Simulation summary

Within r2SCAN meta-GGA, CdSb2O4 in P42/mbc is found to have a density of 5.58 g cm⁻³, an E_compound − E_competing phases of 9 meV per atom and an atomization energy per atom of 3.88 eV atom⁻¹.
MoTeSe in C2/m was studied in r²SCAN+rVV10, where its density equals 7.07 g cm⁻³, its E_compound − E_competing phases equals 22 meV per atom, its atomization energy per atom equals 4.24 eV atom⁻¹ and its density of states at the Fermi level equals 0.25 per eV per atom.
Within r2SCAN meta-GGA, Cd3GeAs2S2 in P-4m2 is found to have a density of 5.10 g cm⁻³, an E_compound − E_competing phases of 45 meV per atom, an atomization energy per atom of 2.77 eV atom⁻¹ and a density of states at the Fermi level of 0.02 per eV per atom.
Within r2SCAN meta-GGA, Mn2Fe3Co4Pd9 in P4/mmm is found to have a density of 10.06 g cm⁻³, an E_compound − E_competing phases of 101 meV per atom, an atomization energy per atom of 4.38 eV atom⁻¹ and a density of states at the Fermi level of 0.76 per eV per atom.
LiVF6 in P21 was studied in r²SCAN+U+rVV10, where its density equals 2.91 g cm⁻³ and its E_compound − E_competing phases equals 60 meV per atom.
Within r²SCAN+rVV10, Sr3GeSe3S in R3m is found to have a density of 4.37 g cm⁻³, an E_compound − E_competing phases of 37 meV per atom and an atomization energy per atom of 4.49 eV atom⁻¹.
KSr3Nb8O16 in P21/m (treated as non-magnetic) was studied in r2SCAN meta-GGA, where its density equals 5.64 g cm⁻³, its atomization energy per atom equals 6.50 eV atom⁻¹ and its density of states at the Fermi level equals 0.077 per eV per atom.
Within r2SCAN meta-GGA, Nb4VS4 in I4/m is found to have a density of 6.09 g cm⁻³, an E_compound − E_competing phases of 35 meV per atom, an atomization energy per atom of 5.73 eV atom⁻¹ and a density of states at the Fermi level of 0.48 per eV per atom.
InAl2BO6 in Pnma was studied in r2SCAN meta-GGA, where its density equals 4.91 g cm⁻³, its E_compound − E_competing phases equals 56 meV per atom and its atomization energy per atom equals 6.02 eV atom⁻¹.
Within r²SCAN+D4, LaSiC6 in P2/m is found to have a density of 4.07 g cm⁻³, an E_compound − E_competing phases of 10 meV per atom and a density of states at the Fermi level of 0.19 per eV per atom.
Nb3Al2C in P4132 was studied in r2SCAN meta-GGA, where its density equals 6.41 g cm⁻³, its E_compound − E_competing phases equals -24 meV per atom, its atomization energy per atom equals 6.24 eV atom⁻¹ and its density of states at the Fermi level equals 0.29 per eV per atom.
Within r²SCAN+rVV10, NiAs-type platinum monobismuthide is found to have a density of 14.79 g cm⁻³, an atomization energy per atom of 4.60 eV atom⁻¹ and a density of states at the Fermi level of 0.438 per eV per atom.
Ta3Co2Ni4 in I4/mmm was studied in r2SCAN meta-GGA, where its density equals 12.74 g cm⁻³, its E_compound − E_competing phases equals 56 meV per atom, its atomization energy per atom equals 5.99 eV atom⁻¹ and its density of states at the Fermi level equals 0.56 per eV per atom.
Ta7Nb2Bi2 in I4/mmm was studied in r2SCAN meta-GGA, where its density equals 13.70 g cm⁻³, its E_compound − E_competing phases equals 20 meV per atom, its atomization energy per atom equals 6.65 eV atom⁻¹ and its density of states at the Fermi level equals 0.94 per eV per atom.
Li6Cu4Be5HfSn4S20 in I-4 was studied in r²SCANh, where its density equals 3.57 g cm⁻³ and its E_compound − E_competing phases equals 34 meV per atom.
CsSiAsTe in P-43m was studied in r2SCAN meta-GGA, where its density equals 2.93 g cm⁻³, its E_compound − E_competing phases equals 112 meV per atom and its atomization energy per atom equals 3.15 eV atom⁻¹.
TiWN2 in Imm2 was studied in r2SCAN meta-GGA, where its density equals 11.02 g cm⁻³, its atomization energy per atom equals 6.78 eV atom⁻¹ and its density of states at the Fermi level equals 0.041 per eV per atom.
Within r2SCAN meta-GGA, MnFeSi in P-62m is found to have a density of 6.36 g cm⁻³, an E_compound − E_competing phases of 12 meV per atom, an atomization energy per atom of 4.53 eV atom⁻¹ and a density of states at the Fermi level of 0.52 per eV per atom.
NaAgSc6I12 in R-3 was studied in r²SCAN+rVV10, where its density equals 4.80 g cm⁻³, its E_compound − E_competing phases equals 31 meV per atom and its atomization energy per atom equals 3.57 eV atom⁻¹.
Si2C in P42/ncm was studied in r2SCAN meta-GGA, where its density equals 2.70 g cm⁻³, its E_compound − E_competing phases equals 231 meV per atom and its atomization energy per atom equals 5.62 eV atom⁻¹.
ordered Hg0.5Zn0.5Se0.75S0.25 in C2 was studied in r²SCAN+rVV10, where its density equals 6.77 g cm⁻³, its E_compound − E_competing phases equals 41 meV per atom and its atomization energy per atom equals 2.54 eV atom⁻¹.
ScFe4Si2 in Pnnm was studied in r2SCAN meta-GGA, where its density equals 5.84 g cm⁻³, its atomization energy per atom equals 4.96 eV atom⁻¹ and its density of states at the Fermi level equals 0.493 per eV per atom.
Y3In2 in P4/mbm was studied in r2SCAN meta-GGA, where its density equals 5.68 g cm⁻³, its E_compound − E_competing phases equals 51 meV per atom, its atomization energy per atom equals 3.97 eV atom⁻¹ and its density of states at the Fermi level equals 0.69 per eV per atom.
RhSn4 in P3121 was studied in r2SCAN meta-GGA, where its density equals 8.23 g cm⁻³, its E_compound − E_competing phases equals 25 meV per atom, its atomization energy per atom equals 3.92 eV atom⁻¹ and its density of states at the Fermi level equals 0.34 per eV per atom.